Calculated properties

[rev-vdW-DF2] Ni(CH2CHCH2) adsorbed on Al/Ni-terminated NiAl(110) precovered with 6.4 Al(CH3) per nm², 0.94 nm² cell (remark: this method missed its lab check on clean surfaces; the layer rearranges into a higher form than its reference, and a lower one may exist): formation energy (against Ni(s), CH4(g) and H2(g)) = 3.27 eV, change in adsorption energy from the clean surface (positive if weaker) = 0.27 eV
[HSE06] fluorine-on-oxygen substitutional defect in InGaZnO₄ (amorphous, 3 K/ps cooling), Fermi level at Ec, reference states 1/2 F₂ and 1/2 O₂, first shell of the O site before defect formation: Ga 1.90 Å, Zn 1.92 Å, Zn 2.01 Å, In 2.30 Å (remark: a learned potential made the glass; not checked against measurements; one site in one model; a lower form of another sort isn't counted): formation energy (charge -1) = 1.80 eV